First-principles data

amorphous InGaZnO4 of low density (5.24 g/cm³), Ga atom (bonded to 5 O; 3.40 Å from the defect) at an O vacancy (charge +2; the missing O was bonded to 2 In and 2 Zn; nearest metals In at 2.4 Å, Zn at 2.4 Å, Zn at 2.5 Å, In at 2.7 Å and Ga at 3.4 Å) by r²SCAN (remark: such values missed their lab check; a learned potential made the glass) => quadrupole coupling C_Q of ⁷¹Ga 12.3 MHz, field-gradient asymmetry η 0.41
a-Ga2O3, Ga atom (bonded to 5 O at 1.88 to 2.03 Å), defect-free, quenched sample 1 by r²SCAN (remark: such values missed their lab check; a learned potential made the glass) => quadrupole coupling C_Q of ⁷¹Ga 9.3 MHz, field-gradient asymmetry η 0.57
a-In–Ga–Zn–O with cation ratio In:Ga:Zn = 4:2:3, Ga atom (bonded to 4 O; 3.96 Å from the defect) at interstitial H (charge -1; as a hydroxyl; nearest metals Zn at 2.3 Å, Zn at 2.3 Å, Zn at 2.5 Å, In at 2.7 Å and In at 3.1 Å) by HSE06 on r2SCAN geometries (remark: such values missed their lab check; a learned potential made the glass; it may ionize in a larger cell; metals trap two of the electrons, and in HSE06 such forms are almost never as stable as charge +1) => quadrupole coupling C_Q of ⁷¹Ga 21.7 MHz
a-In–Ga–Zn–O with cation ratio In:Ga:Zn = 1:2:1, Ga atom (bonded to 4 O; 2.55 Å from the defect) (the higher in coupling of 2 such) at interstitial H (charge +1; as a hydroxyl; nearest metals Ga at 2.5 Å, Ga at 2.5 Å, In at 2.6 Å, Ga at 2.9 Å and Ga at 3.3 Å) by HSE06 on r2SCAN geometries (remark: such values missed their lab check; a learned potential made the glass) => quadrupole coupling C_Q of ⁷¹Ga 22.7 MHz